| Compound | Functional | Remark | Energy change on segregation from the lowest-energy site in bulk W (negative if energetically favourable) [eV] |
|---|---|---|---|
| silicon diffusion along the [-111]-tilt Σ13 (431) symmetric grain boundary in bcc W | RPBE | the same calculation in r2SCAN missed its lab check | -1.08 |